{"formula": "Ni9ZnP2", "sg": "P4/mmm", "xc": "PBEsol+DMFT", "largest paramagnetic-state d-shell local moment at long times [μ_B]": 0.178, "largest instantaneous d-shell magnetic moment [μ_B]": 1.016, "QP mass enhancement": 1.616}
{"formula": "Sr3V2Se7", "sg": "I4/mmm", "case": "at 3 GPa", "xc": "PBEsol+DMFT", "largest paramagnetic-state d-shell local moment at long times [μ_B]": 1.037, "largest instantaneous d-shell magnetic moment [μ_B]": 2.013, "QP mass enhancement": 1.859}